Computed values

Formula; Case; Method; Remark; Result
Ru at the Cu(111)/TiN(111) coincidence interface with N-terminated TiN; 1 solute per 0.66 nm², 4:3 surface unit cell match, twist angle 30°, TiN strain -2.4% and -2.4%; r2SCAN; "this method missed its lab check; an idealized interface, with no sites tried inside the TiN; the two sides sheared, so it depends on the coverage"; "solute-induced change in the work of separation per solute atom in the Rice-Wang model, solute on the TiN side after fracture (negative = embrittling) -0.23 eV; change in work of separation per unit area, solute on the TiN fracture surface -0.06 J/m^2"
As replacing Si at the (112)[11̄0] STGB in C11b WSi₂; 0.82 nm² per solute atom; PBEsol; not checked against measurements; change in Griffith work of interfacial separation per solute atom (Rice-Wang, negative if embrittling), solute at the energetically preferred site on either fracture surface -1.09 eV
N segregant at the Σ11 (332)[11̄0] STGB in fcc Cu; 1.20 nm² per solute atom; RPBE; only its sign in r2SCAN was checked against measurements; change in Griffith work of interfacial separation per solute atom (Rice-Wang, negative if embrittling), solute at the energetically preferred site on either fracture surface -0.36 eV
Al₃Sc(111)/O-terminated α-quartz SiO₂(0001) coincidence interface with S substituted on Sc sites; 1 solute per 0.87 nm², 3:4 surface unit cell match, twist angle 30°, SiO₂ strain 1.7% and 1.7%; r2SCAN; "this method missed its lab check; an idealized interface, with no sites tried inside the SiO2; the partner has distorted; a lower structure may exist; the conductor would break within itself first; the fracture surfaces are metastable; the bare oxygen-rich face may have a lower form"; "solute-induced change in the work of separation per solute atom in the Rice-Wang model, solute on the Al₃Sc side after fracture (negative = embrittling) -0.27 eV; change in work of separation per unit area, solute on the Al₃Sc fracture surface -0.05 J/m^2"
S segregant at the Σ11 (113)[11̄0] STGB in fcc Rh; 0.84 nm² per solute atom; r2SCAN; only its sign was checked against measurements; "change in Griffith work of interfacial separation per solute atom (Rice-Wang, negative if embrittling), solute at the energetically preferred site on either fracture surface -3.08 eV; ΔW_sep (solute at its lowest-energy fracture-surface site) -0.59 J/m^2"
As on the Si sublattice at the Σ3 (112)[11̄0] symmetric tilt GB of CaF2-type CoSi₂; 1.04 nm² per solute atom; RPBE; "not checked against measurements; the fracture surfaces are metastable"; Rice-Wang ΔW_sep per solute, no solute migration to a better surface site after cleavage (< 0 embrittling) -0.93 eV
C at the Ru/TiN coincidence phase boundary, (0001) plane of Ru against the N-terminated (111) plane of TiN; 1 solute per 1.01 nm², 16:13 surface unit cell match, twist angle 13.9°, TiN strain 0.3% and 0.3%; RPBE; "the same calculation in r2SCAN missed its lab check; an idealized interface, with no sites tried inside the TiN"; Δ(2γ_int) per solute atom in the Rice-Wang model, solute on the Ru fracture surface (negative = embrittling) -1.26 eV
Co at the Mo(110)/β-Si₃N₄(0001) coincidence interface; 1 solute per 1.05 nm², 15:2 surface unit cell match, twist angle 19.5°, Si₃N₄ strain 3.6% and 1.5%; RPBE; "the same calculation in r2SCAN missed its lab check; an idealized interface, with no sites tried inside the Si3N4; includes a transfer of charge that parted faces wouldn't have"; solute-induced change in the work of separation per solute atom in the Rice-Wang model, solute on the Si₃N₄ side after fracture (negative = embrittling) 0.80 eV
interstitial O at the metastable form of the coincidence interface of RuAl(110) with O-terminated α-quartz SiO2(0001); 1 solute per 1.26 nm², 10:6 surface unit cell match, twist angle 0°, SiO₂ strain 1.1% and -1%; PBEsol; "the same calculation in r2SCAN missed its lab check; an idealized interface, with no sites tried inside the SiO2; the partner has distorted; the clean interface may be only metastable; the interface was relaxed in a higher electronic state; the conductor would break within itself first; the fracture surfaces are metastable; the bare oxygen-rich face may have a lower form"; solute-induced change in the work of separation per solute atom in the Rice-Wang model, solute on the RuAl side after fracture (negative = embrittling) -0.96 eV
Sc at the Σ3 (111)[1-10] symmetric tilt grain boundary in bcc Mo; one solute atom per 0.69 nm²; RPBE; only its sign in r2SCAN was checked against measurements; change in Griffith work of interfacial separation per solute atom (Rice-Wang, negative if embrittling), solute at the energetically preferred site on either fracture surface -0.93 eV
Mo at the coincidence-site-lattice interface Ru(0001)/bcc Ta(110); 0.76 nm² of interface per solute atom, supercell with 6:5 surface cells, rotation angle 19.5°, in-plane strains in Ta of 0.2% and -1.8%; r2SCAN; "this method missed its lab check; an idealized interface, with no sites tried inside the Ta; the conductor would break within itself first"; "Δ(2γ_int) per solute atom in the Rice-Wang model, solute on the Ta fracture surface (negative = embrittling) 1.49 eV; segregation-induced change in ideal work of fracture per unit area, solute ending up on the Ta fracture surface 0.31 J/m^2"
S substituting for Al at the metastable form of the coincidence interface of IrAl(110) with O-terminated α-quartz SiO2(0001); 1 solute per 1.27 nm², 10:6 surface unit cell match, twist angle 0°, SiO₂ strain 1.4% and -0.6%; r2SCAN; "this method missed its lab check; an idealized interface, with no sites tried inside the SiO2; the partner has distorted; the clean interface may be only metastable; the host has moments that may be an artifact; the conductor would break within itself first; the fracture surfaces are metastable; the bare oxygen-rich face may have a lower form"; "solute-induced change in the work of separation per solute atom in the Rice-Wang model, solute on the IrAl side after fracture (negative = embrittling) -2.71 eV; change in work of separation per unit area, solute on the IrAl fracture surface -0.34 J/m^2"